DFT results

an Al(CH₃) adlayer on the Al/Cu-terminated (001) surface of η2-CuAl (axis setting b < c < a) (surface cell area 1.23 nm²) was studied in rev-vdW-DF2 (remark: lies above a mixture of thinner and denser layers in rev-vdW-DF2), where its work function of the adsorbate-covered surface at 4.1 per nm² equals 4.49 eV and its adsorbate Bader charge, averaged over the adlayer, at 4.1 adsorbates/nm² equals 0.34 e. F-covered Ru(101̄0) at a coverage of 13.1 F atoms/nm², starting from the clean surface (0.92 nm² surface cell) was studied in r²SCAN+rVV10 (remark: r2SCAN+rVV10's magnetism here may be an artefact; this method missed its lab check on level shifts), where its work function equals 6.89 eV and its work-function difference, modified minus unmodified surface equals 2.03 eV.